First-principles data

Task: estimate the transition-state theory on HSE06-D3(BJ)//r2SCAN+rVV10 result for the reaction RuCpEt(CO)2 → RuC9H10O2* (in which the surface's Si-N bond parts; RuCpEt(CO)2 = dicarbonyl(cyclopentadienyl)(ethyl)ruthenium) at a full inhibitor layer of acetylacetone (enol) (bound by Hacac + NH2* → C5H7O2* + NH3; 3.4 per nm²) on amorphous Si3N4 with 4.3 NH2 and 4.3 NH per nm² (1.16 nm² cell, gas at 10 Pa) (remark: not checked against measurements; from a constrained structure, not a true saddle; its edge-sharing tetrahedra may be unusually reactive; one patch of a glass that a learned potential made; the slab has a lower form; with estimated vibrations).
Answer: log k (base 10, k in s⁻¹) for the surface reaction from the adsorbed state at 250 °C -43.0

Task: estimate the transition-state theory on rev-vdW-DF2//r2SCAN+rVV10 result for the reaction NH2* + AcOH → OAc* + NH3 (AcOH = acetic acid) on (3 NH2 + 1 NH3) per 4 top Al atoms on AlN(0001) (lateral cell area 1.00 nm², under 10 Pa of gas) (remark: this method missed its lab check on sticking probabilities; a lower path may exist; the polar slab has an unscreened field; with estimated vibrations).
Answer: log k (base 10, k in s⁻¹) for the surface reaction from the adsorbed state at 250 °C -15.5

Task: estimate the transition-state theory on optB88-vdW//r2SCAN+rVV10 result for the reaction O-[C4H12NSi]* + WF6 → O-WF5* + [C4H12NSi]F at a full inhibitor layer of bis(dimethylamino)dimethylsilane (bound by SiMe2(NMe2)2 + H* → SiC4H12N* + C2H7N; 1.8 per nm²), less one molecule per cell, on amorphous Al2O3 with 7.2×10¹⁴ OH/cm² (lateral cell area 1.11 nm², under 10 Pa of gas) (remark: not checked against measurements; an unconfirmed saddle; one patch of a glass that a learned potential made; other bonds change too; the slab has a lower form; with estimated vibrations).
Answer: log k (base 10, k in s⁻¹) for the surface reaction from the adsorbed state at 400 °C 7.6

Task: estimate the transition-state theory on rev-vdW-DF2//r2SCAN+rVV10 result for the reaction Hf(NMe2)4 → C8H23HfN4* + H* (by C-H scission; Hf(NMe2)4 = tetrakis(dimethylamido)hafnium) at a full inhibitor layer of butylphosphonic acid (bound by BuPO3H2 → PC4H10O3* + ½ H2; 5.7 per nm²), less one molecule per cell, on bare Ru(0001) (1.57 nm² cell, gas at 10 Pa) (remark: not checked against measurements; from a constrained structure, not a true saddle; the reference layer relaxed to a lower form; with estimated vibrations).
Answer: log k (base 10, k in s⁻¹) for the surface reaction from the adsorbed state at 250 °C -34.4

Q: What does transition-state theory on HSE06-D3(BJ)//r2SCAN+rVV10 give for the reaction O-[C3H9Si]* + Ru(EtCp)2 → O-Ru(EtCp)* + [C3H9Si]EtCp (Ru(EtCp)2 = bis(ethylcyclopentadienyl)ruthenium) at a full inhibitor layer of (dimethylamino)trimethylsilane (bound by SiMe3(NMe2) + H* → SiC3H9* + C2H7N; 3.9 per nm²), less one molecule per cell, on amorphous Ta2O5 with 4.7×10¹⁴ OH/cm² (lateral cell area 1.27 nm², under 10 Pa of gas) (remark: not checked against measurements; a higher saddle may lie on the way; crowded by its periodic images; from a constrained structure, not a true saddle; one patch of a glass that a learned potential made; the slab has a lower form; with estimated vibrations)?
A: The log k (base 10, k in s⁻¹) for the surface reaction from the adsorbed state at 250 °C is -18.7.

Q: What does transition-state theory on rev-vdW-DF2//r2SCAN+rVV10 give for the reaction Si-H* + MoCl5 → Si-MoCl4* + HCl at a full inhibitor layer of butylphosphonic acid (bound by BuPO3H2 + H* → PC4H10O3* + H2; 5.1 per nm²), less one molecule per cell, on Si(100) (2×1) reconstructed surface with every dimer atom capped by one H (lateral cell area 1.18 nm², under 10 Pa of gas) (remark: not checked against measurements; a higher saddle may lie on the way; an unconfirmed saddle; with estimated vibrations)?
A: The log k (base 10, k in s⁻¹) for the surface reaction from the adsorbed state at 400 °C is -9.4.

Q: What does transition-state theory on rev-vdW-DF2//r2SCAN+rVV10 give for the reaction HfCp(NMe2)3 → Hf(C5H5)(NMe2)2* + NMe2* (HfCp(NMe2)3 = (cyclopentadienyl)tris(dimethylamido)hafnium) at a full inhibitor layer of 1-hexyne (bound by BuCCH → C6H9* + ½ H2; 6.1 per nm²), less one molecule per cell, on bare Cu(111) surface (lateral cell area 1.48 nm², under 10 Pa of gas) (remark: not checked against measurements; a surface atom is drawn up, over an unknown barrier; from a constrained structure, not a true saddle; with estimated vibrations)?
A: The log k (base 10, k in s⁻¹) for the surface reaction from the adsorbed state at 250 °C is -33.3.

Task: estimate the transition-state theory on HSE06-D3(BJ)//r2SCAN+rVV10 result for the reaction GeH4 → GeH3* + H* (with the H going to the surface's O, opening one of the surface's Si-O bonds) on amorphous SiO2 with 4.1×10¹⁴ OH/cm² (lateral cell area 1.45 nm², under 10 Pa of gas) (remark: r2SCAN+rVV10 missed its lab check on sticking probabilities; one patch of a glass that a learned potential made; the reference surface relaxed to a lower form; the slab has a lower form; with estimated vibrations).
Answer: log k (base 10, k in s⁻¹) for the surface reaction from the adsorbed state at 250 °C -10.7

Q: What does transition-state theory on optB88-vdW//r2SCAN+rVV10 give for the reaction [C6H13S]* + HfCp(NMe2)3 → NMe2* + [C6H13S]Hf(C5H5)(NMe2)2 (HfCp(NMe2)3 = (cyclopentadienyl)tris(dimethylamido)hafnium) at a full inhibitor layer of hexanethiol (bound by HexSH → C6H13S* + ½ H2; 6.1 per nm²) on bare W(110) surface (lateral cell area 1.48 nm², under 10 Pa of gas) (remark: not checked against measurements; from a constrained structure, not a true saddle; with estimated vibrations)?
A: The log k (base 10, k in s⁻¹) for the surface reaction from the adsorbed state at 250 °C is -131.7.

Q: What does transition-state theory on optB88-vdW//r2SCAN+rVV10 give for the reaction Ru(EtCp)(dmpd) → Ru(dmpd)* + EtCp* (Ru(EtCp)(dmpd) = (2,4-dimethylpentadienyl)(ethylcyclopentadienyl)ruthenium) at a full inhibitor layer of butanal (bound by butanal → C4H7O* + ½ H2; 5.6 per nm²) on TiN(100) (clean surface) (lateral cell area 1.78 nm², under 10 Pa of gas) (remark: not checked against measurements; a surface atom is drawn up, over an unknown barrier; from a constrained structure, not a true saddle; with estimated vibrations)?
A: The log k (base 10, k in s⁻¹) for the surface reaction from the adsorbed state at 250 °C is -51.3.

Task: estimate the transition-state theory on rev-vdW-DF2//r2SCAN+rVV10 result for the reaction [C6H6N]* + Ru(EtCp)2 → EtCp* + [C6H6N]Ru(EtCp) (Ru(EtCp)2 = bis(ethylcyclopentadienyl)ruthenium) at a full inhibitor layer of aniline (bound by aniline + OH* → C6H6N* + H2O; 4.2 per nm²) on amorphous HfO2 with 6.7×10¹⁴ OH/cm² (lateral cell area 1.19 nm², under 10 Pa of gas) (remark: not checked against measurements; from a constrained structure, not a true saddle; one patch of a glass that a learned potential made; with estimated vibrations).
Answer: log k (base 10, k in s⁻¹) for the surface reaction from the adsorbed state at 250 °C -42.9

Q: What does transition-state theory on rev-vdW-DF2//r2SCAN+rVV10 give for the reaction Si(nPr)(OMe)3 → Si(nPr)(OMe)2* + OMe* (Si(nPr)(OMe)3 = trimethoxy(propyl)silane) on bare TiSi2(001) in the C54 phase (lateral cell area 1.57 nm², under 10 Pa of gas) (remark: this method missed its lab check on sticking probabilities; a lower, reacted state exists; includes a rearrangement of the surface; the slab has a lower form)?
A: The log k (base 10, k in s⁻¹) for the surface reaction from the adsorbed state at 250 °C is 12.3 and the log10 of the one-way (forward) rate per site in s⁻¹ at 250 °C, with no reverse reaction is 4.3.

Task: estimate the transition-state theory on rev-vdW-DF2//r2SCAN+rVV10 result for the reaction MoO2Br2 → MoOBr2* + O* on bare Co(0001) surface (lateral cell area 0.84 nm², under 10 Pa of gas) (remark: this method missed its lab check on sticking probabilities; from a constrained structure, not a true saddle; the adsorbed molecule has a nearly broken bond; with estimated vibrations).
Answer: log k (base 10, k in s⁻¹) for the surface reaction from the adsorbed state at 250 °C 5.9

Task: estimate the transition-state theory on rev-vdW-DF2//r2SCAN+rVV10 result for the reaction EtOH → C2H5O* + H* (by C-H scission; EtOH = ethanol) on bare Mo(110) surface (lateral cell area 1.12 nm², under 10 Pa of gas) (remark: this method missed its lab check on sticking probabilities; with estimated vibrations).
Answer: log k (base 10, k in s⁻¹) for the surface reaction from the adsorbed state at 250 °C 8.2

Task: estimate the transition-state theory on optB88-vdW//r2SCAN+rVV10 result for the reaction Ru(tmm)(CO)3 → Ru(tmm)(CO)2* + CO (Ru(tmm)(CO)3 = tricarbonyl(trimethylenemethane)ruthenium) on amorphous MoO3 with 4.1 OH per nm² (a model of molybdenum's native oxide) (1.46 nm² cell, gas at 10 Pa) (remark: r2SCAN+rVV10 missed its lab check on sticking probabilities; a lower path may exist; its electronic state is in doubt; may be too low, as electrons probably enter the slab's coarsely sampled conduction band; one patch of a glass that a learned potential made; with estimated vibrations).
Answer: log k (base 10, k in s⁻¹) for the surface reaction from the adsorbed state at 250 °C -4.0

Q: What does transition-state theory on optB88-vdW//r2SCAN+rVV10 give for the reaction [C5H7O2]* + Hf(NMe2)4 → NMe2* + [C5H7O2]Hf(NMe2)3* (Hf(NMe2)4 = tetrakis(dimethylamido)hafnium) at a full inhibitor layer of acetylacetone (enol) (bound by Hacac + OH* → C5H7O2* + H2O; 3.0 per nm²) on hydroxylated m-ZrO2(-111) surface (4.5 bridging OH/nm²) (lateral cell area 1.33 nm², under 10 Pa of gas) (remark: not checked against measurements; from a constrained structure, not a true saddle; with estimated vibrations)?
A: The log k (base 10, k in s⁻¹) for the surface reaction from the adsorbed state at 250 °C is -32.7.